compound & space group & system & theory & remark & result \\
\hline
ZrPt₄S₅Se₅ & #8 & atomically thin sheet, 2 layers & r²SCAN+D3(BJ) & - & nearest-neighbor distance averaged over all atoms 2.449 Å; distance between the outermost atomic planes 8.807 Å; average interlayer spacing 5.622 Å \\
PdSeO₃ & - & H-on-O substitution (HO) (3-fold site) in a sheet, 1 in 18 & vdW-DF-C09 & doubtful: it includes the strain energy of another functional's geometry & substitution energy E_sub 1.89 eV \\
ScZr2Zn6 & P6/mmm & (10-10) surface, 12.8 Å film & DFT-LDA & - & work function 4.61 eV \\
PdNiAgIn₂ & #156 & Zn-on-Pd substitution (ZnPd) (next to 6 Ag, 2 In and 3 Ni), 1 in 6 & DFT (PBEsol) & - & substitution energy E_sub 0.11 eV \\
ordered Hf₀.₈Zr₀.₂Se₁.₂Te₀.₈ & #156 & neutral Te vacancy defect (VTe) (site 3 of 4), 45-atom cell & r²SCAN+D3(BJ) & - & average displacement of first-nearest-neighbor atoms away from the defect site 0.293 Å; largest displacement of a host atom 0.342 Å \\
Pt5Al & P4/mmm & (110) surface, 5.9 Å film & r2SCAN meta-GGA & - & surface formation energy 1.91 J m-2 \\
CaMg8Y3 & P3m1 & neutral Y vacancy (next to 12 Mg and 4 Y), 36-atom cell, from the pure elements & HSE06 hybrid DFT & doubtful: it includes the strain energy of another functional's geometry & ΔE_f 2.04 eV \\
V₄GaGeC₂ & #187 & (11-20) face, 7.3 Å film & DFT-LDA & - & density of states N(E) averaged over approximately E_F ± 0.2 eV 0.845 states/eV per atom \\
Zr₄BTe₄ & #12 & P-on-Te substitution (PTe) (4-fold site), 1 in 12 & r2SCAN meta-GGA & - & substitution energy E_sub 0.60 eV \\
Cs₂PSe₅ & #2 & neutral Cs vacancy defect (VCs) (8-fold site), 32-atom cell, from the pure elements & HSE06 hybrid DFT & doubtful: it includes the strain energy of another functional's geometry & ΔE_f 3.96 eV \\
Nb3WMo8 & Immm & (001) surface, 14.2 Å film & HSEsol & - & density of states N(E) averaged over approximately E_F ± 0.2 eV 0.522 states/eV per atom \\
RbBeCl₃ & #12 & neutral H interstitial (Hᵢ), 30-atom cell & r²SCAN+D3(BJ) & - & theoretical maximum gap around the Fermi energy 3.527 eV; theoretical HOMO-LUMO gap 3.527 eV \\
PtAg₃ & - & slab model of the (11-20) surface, about 8 Å thick ({110} on the underlying cubic axes), with Mg for the outermost Ag & r2SCAN meta-GGA & - & work function 3.53 eV \\
Pt5Ni3Si8 & Pm & Ru substituting for Ni (site 1 of 3), 1 in 6 & HSE06 hybrid DFT & doubtful: it includes the strain energy of another functional's geometry & substitution energy E_sub -0.84 eV \\
Ta3Nb5P8 & P1 & neutral Nb vacancy (site 1 of 3), 32-atom cell & DFT-LDA & - & theoretical HOMO-LUMO gap 0.000 eV \\
MgAc₂O₄ & #139 & (100) face, 5.9 Å film & HISS & - & CBM depth below vacuum 1.64 eV \\